GaN, vacancy on the nitrogen sublattice neighboring manganese at the gallium position, charge +1, spin 2, about Cs symmetry, nucleus: Ga with 4 N at 1.94 to 1.98 Å, 3.19 Å from the atom with the most spin, mean of 2 alike by DD-PBE0 on HSE06 geometries (remark: the isotropic part lacks core polarization) → ⁶⁹Ga isotropic hyperfine coupling 17.1 MHz, ⁶⁹Ga anisotropic hyperfine parameter b (A∥ = a + 2b) 1.25 MHz
Ta2AlC [P63/mmc, no. 194], lanthanum at the aluminum position by PBEsol on r²SCAN geometries (remark: not checked against measurements) → dissolution energy of La with elemental bulk La and Al as reference states 3.23 eV